First-principles data

ordered Mg2Sn0.5Si0.5O4 (C2/m, no. 12) was studied in SevenNet-0 (machine-learned potential), where its polycrystalline shear modulus in the Voigt-Reuss-Hill approximation equals 69.12 GPa, its Hill Young's modulus E_H equals 178.5 GPa, its Poisson's ratio from the Hill-averaged bulk and shear moduli equals 0.291, its aggregate compressional wave velocity V_P equals 7.638 km/s, its transverse wave speed c_T in a polycrystalline solid equals 4.145 km/s and its Debye temperature from elastic constants equals 619.7 K.

Within PBE, Mn3AuZn2 (P-3m1, no. 164) is found to have a density of states within about 0.2 eV of the Fermi energy of 0.767 states/eV per atom, a spin polarization P close to the Fermi level of -53.27 % and a maximum site-projected spin moment of 3.481 Bohr magnetons.

ordered In0.25Ga0.25Al0.5N (P-42m, no. 111) was studied in WC, where its directionally averaged hole effective mass (harmonic mean) equals 0.487 m0.

Within LDA (VWN), ordered Al2S1.5Se1.5 (P2/m, no. 10) is found to have a calculated lowest direct band-gap energy E_dir of 0.519 eV.